Computed values

* α-cristobalite SiO2(101) with 4.9 single silanols per nm², reaction O-AlMe(OiPr)* + N2O → O-Al(OMe)(OiPr)* + N2 (oxidant's insertion; following O-H* + AlMe2(OiPr) → O-AlMe(OiPr)* + CH4; the grafted Al is bonded to one O and one OH of the surface), 1.63 nm² cell: r²SCAN+rVV10 slab HOMO energy vs. vacuum before reaction -6.75 eV, vacuum-aligned lowest empty level of the slab before the surface reaction -1.47 eV, μz(TS) − μz(initial surface) per cell with z pointing out of the surface 0.12 e Å, transition-state Hirshfeld charge of the reacting aluminum atom 0.46 e